When the hexagonal WN(10-10)/rhombohedral Al2O3(11-23) interface, fit 4 is calculated with r²SCAN+rVV10, the shortest distance across is 1.99 Å and the interface dipole is -0.589 eV.
We ran r²SCAN+rVV10 on the tetragonal TiSb2(101)/tetragonal ZrO2(001) interface and found that its shortest distance across is 1.89 Å and its interface dipole is 0.271 eV.
When the cubic KF(100)/SiO2(001) [P43212] interface is calculated with r²SCAN+rVV10, the shortest distance across is 1.61 Å and the interface dipole is -1.78 eV.
We ran r²SCAN+rVV10 on the cubic VN(100)/orthorhombic FeB(210) interface and found that its shortest distance across is 2.21 Å and its contact potential is -1.25 eV.
We ran r²SCAN+rVV10 on the tetragonal IrO2(100)/SiO2(101) [I-42d] interface and found that its shortest distance across is 1.63 Å.
We ran r²SCAN+rVV10 on the cubic Nb(100)/cubic MgO(100) interface and found that its shortest distance across is 2.44 Å and its interface dipole is 1.96 eV.
When the cubic TiN(100)/orthorhombic SiSe2(010) interface is calculated with r²SCAN+rVV10, the shortest distance across is 2.87 Å and the interface dipole is -1.07 eV.
We ran r²SCAN+rVV10 on the orthorhombic NiSb2(110)/cubic K2Te(110) interface and found that its shortest distance across is 3.00 Å and its interface dipole is 1.74 eV.
When the cubic Mo(100)/monoclinic B4C(010) interface is calculated with r²SCAN+rVV10, the shortest distance across is 2.12 Å and the interface dipole is -0.918 eV.
When the cubic ScRh3(100)/tetragonal Cu2ZnSnS4(100) interface is calculated with r²SCAN+rVV10, the shortest distance across is 2.27 Å and the interface dipole is 0.139 eV.
When the cubic HfC(100)/orthorhombic AlGaN2(010) [wurtzite (10-10)] interface is calculated with r²SCAN+rVV10, the shortest distance across is 2.26 Å and the interface dipole is -0.574 eV.
We ran r²SCAN+rVV10 on Fm-3m Ir(110) on F-43m BeS(110) and found that its shortest distance across is 2.28 Å and its interface dipole is -0.0904 eV.
When the rhombohedral LaAlO3(01-12)/cubic FeS2(100) interface is calculated with r²SCAN+rVV10, the shortest distance across is 2.11 Å.
When the rhombohedral CaCN2(01-12)/hexagonal CrSi2(10-10) interface is calculated with r²SCAN+rVV10, the shortest distance across is 1.91 Å.
We ran r²SCAN+rVV10 on Fm-3m Ac(110) on Fm-3m SrF2(110), fit 2 and found that its shortest distance across is 2.63 Å and its interface dipole is 2.02 eV.
We ran r²SCAN+rVV10 on Fd-3m Si(110) on P6222 CrSi2(10-10) and found that its shortest distance across is 2.28 Å.
We ran r²SCAN+rVV10 on the hexagonal Tl(0001)/hexagonal AlN(10-10) interface, fit 3 and found that its shortest distance across is 2.49 Å and its interface dipole is -0.642 eV.
When Fm-3m Pt(111) on P63/mmc GaS(0001) is calculated with r²SCAN+rVV10, the shortest distance across is 2.46 Å and the interface dipole is 1.14 eV.
When the tetragonal CrO2(101)/hexagonal Ti2AlC(0001) interface is calculated with r²SCAN+rVV10, the shortest distance across is 1.88 Å.
We ran r²SCAN+rVV10 on the cubic Au(100)/monoclinic Y2SiO5(10-1) interface and found that its shortest distance across is 2.28 Å and its interface dipole is 0.263 eV.
We ran r²SCAN+rVV10 on I4/mmm NbPd3(001) on Fm-3m Ar(100) and found that its shortest distance across is 3.35 Å and its interface dipole is 0.448 eV.
We ran r²SCAN+rVV10 on the cubic PbTe(100)/cubic In2O3(100) interface and found that its shortest distance across is 2.15 Å.
When the tetragonal BiOBr(001)/cubic Cu3NbSe4(100) interface is calculated with r²SCAN+rVV10, the shortest distance across is 2.49 Å.
We ran r²SCAN+rVV10 on the tetragonal La2BiO2(101)/cubic K3AuO(110) interface and found that its shortest distance across is 2.20 Å and its interface dipole is 2.35 eV.
When the cubic Cs(100)/cubic SrTiO3(100) interface is calculated with r²SCAN+rVV10, the shortest distance across is 2.90 Å and the interface dipole is -1.91 eV.
When the cubic TaN(100)/cubic Sc2O3(100) interface is calculated with r²SCAN+rVV10, the shortest distance across is 1.94 Å and the interface dipole is -0.801 eV.
When the trigonal PtSe2(0001)/trigonal MgO2H2(0001) interface is calculated with r²SCAN+rVV10, the shortest distance across is 2.44 Å and the interface dipole is 0.445 eV.
We ran r²SCAN+rVV10 on the tetragonal IrO2(110)/tetragonal BaTiO3(100) interface and found that its shortest distance across is 1.91 Å and its interface dipole is 0.597 eV.
We ran r²SCAN+rVV10 on the tetragonal IrO2(110)/tetragonal SnO2(100) interface and found that its shortest distance across is 2.06 Å and its interface dipole is -0.744 eV.
When the hexagonal Sr(0001)/cubic KCl(100) interface is calculated with r²SCAN+rVV10, the shortest distance across is 3.25 Å and the interface dipole is 1.53 eV.
We ran r²SCAN+rVV10 on the tetragonal Nb5Se4(100)/hexagonal AlN(11-20) interface and found that its shortest distance across is 2.08 Å and its interface dipole is 0.0333 eV.
We ran r²SCAN+rVV10 on Fm-3m Al(111) on P-3m1 MgI2(01-11), fit 4 and found that its shortest distance across is 3.11 Å and its interface dipole is -0.187 eV.